Sc3CuO6 (P-1) (biaxially strained by +1.5% in the (010) plane) was studied in GGA-PBEsol (remark: doubtful), where its mean electronic relative permittivity equals 7.117 and its long-wavelength refractive index (mean over directions) equals 2.668.
pyrite-type PtO2 was studied in vdW-DF3-opt2, where its volume equals 10.0 Å³/atom.
CaOBr (C2/m) was studied in PET-MAD-S 1.6 (machine-learned potential), where its lowest optical phonon at the zone centre (negative if imaginary) equals 61.29 cm⁻¹, its mean lattice thermal conductivity at 300 K equals 3.348 W/(m K) and its mean lattice thermal conductivity at 300 K with a single isotope of each element equals 3.366 W/(m K).
HfVS2Se2 (P2/m) was studied in r²SCAN+D3(BJ), where its volume equals 21.4 Å³/atom.
Within r²SCAN+D3(BJ), ordered PtSe1.5Te0.5 (P3m1) (2 GPa) is found to have a volume of 20.7 Å³/atom.
TiMoSb (I4mm) was studied in r²SCAN, where its resistivity from phonons at 300 K (in the basal plane) equals 72.39 μΩ cm, its resistivity from phonons at 300 K (along c) equals 43.01 μΩ cm, its electron-phonon coupling constant λ equals 1.260 and its electrons' mean free path at 300 K equals 1.894 nm.
Within HSE, TaRu2Ag (I-4m2) is found to have a formation energy of 0.15 eV/atom.
Sr2LuFeO6 (Fm-3m) was studied in r²SCAN (remark: not the ground state), where its formation energy equals -2.75 eV/atom.
ordered Cd0.6Hg0.4S0.8Te0.2 (R3m) was studied in PET-MAD-S 1.6 (machine-learned potential), where its shear modulus (Hill average) equals 14.39 GPa, its Young's modulus (Hill average) equals 39.58 GPa, its elastic constant C11 equals 77.06 GPa, its elastic constant C12 equals 42.90 GPa, its elastic constant C13 equals 38.35 GPa and its elastic constant C33 equals 84.39 GPa.
Within MACE-MPA-0 (machine-learned potential), Cs2ZnF5 (P4/mmm) (biaxially strained by -2% in the (001) plane) is found to have a lowest optical phonon at the zone centre (negative if imaginary) of -44.53 cm⁻¹.
Within GW (G₀W₀@PBE), BaScF5 (P4/mmm) (cell parameters taken from BaYF5) is found to have a theoretical band gap of 8.24 eV.
Cd3Zn4Se7 (R3m) was studied in r²SCAN, where its formation energy equals -0.78 eV/atom.
Fr4AgBr3 (Cmmm) was studied in r²SCANh, where its volume equals 53.2 Å³/atom.
Within r²SCAN+rVV10, CaSnS2 (P4/mmm) (biaxially strained by +3% in the (001) plane) is found to have a volume of 24.8 Å³/atom.
Within r²SCAN, GaSbO3 (R3m) is found to have a volume of 12.7 Å³/atom.
Within GGA-PBEsol, ordered Mg0.75Cd0.25 (Fm-3m) (remark: without LO-TO splitting) is found to have a highest zone-center phonon frequency of 234 cm-1.
Within LAK, Sr2AlO4 (I4/mmm) (remark: doubtful: the average over energy may be far from the value at the Fermi level itself, and can even change the other way) is found to have a density of states within about 0.2 eV of the Fermi level of 1.013 states/eV per atom.
AuGaSe2 (P-4m2) was studied in GGA-PBEsol (remark: without LO-TO splitting), where its highest zone-center phonon frequency equals 242 cm-1.
Within optB88-vdW, famatinite-type Cu3AsSe4 (+4.5% [110]/[001] shear strain) is found to have a density of states within about 0.2 eV of the Fermi level of 0.330 states/eV per atom.
Within HSE, LaAlTa2O8 (Imm2) is found to have a transverse speed of sound in a polycrystal of 2.728 km/s and an elastic Debye temperature of 387.4 K.
Within r²SCAN, ordered BeTe0.25Se0.75 (Amm2) is found to have a lowest optical phonon at the zone centre (negative if imaginary) of 36.51 cm⁻¹, a mean electronic relative permittivity of 5.702 and a long-wavelength refractive index (mean over directions) of 2.388.
Within GGA-PBEsol, TlS3Cl (R3m) is found to have a lowest optical phonon at the zone centre (negative if imaginary) of -85.23 cm⁻¹, a mean electronic relative permittivity of 5.528 and a long-wavelength refractive index (mean over directions) of 2.351.
Within r²SCAN, TiRu2RhAl2 (Cmmm) (under uniaxial strain of +2.4% in the [010] direction, other dimensions fixed) (remark: without LO-TO splitting) is found to have a highest zone-center phonon frequency of 328 cm-1.
Cu3ScIn2O6 (C2/m) was studied in PET-OMAD-S (machine-learned potential), where its elastic Debye temperature equals 374.1 K.